Calculations on the band of the O-H stretch of weakly hydrogen-bonded OH bonded to Ga (one mode per cell) at the reacting site before the step O-SiH2(NHtBu)* + H2O → O-SiH2(OH)* + tBuNH2 (earlier: SiH2(NHtBu)2 binds at O-H and loses NHtBu as tBuNH2) on amorphous InGaZnO4 with 6.9 OH per nm² (1.2 nm² cell) with r2SCAN+rVV10 (remark: such values missed their lab check in r2SCAN+rVV10; one small patch, and a learned potential made the glass; rough for a hydrogen-bonded group) yield an anharmonic wavenumber (Morse estimate) of 3630 cm-1.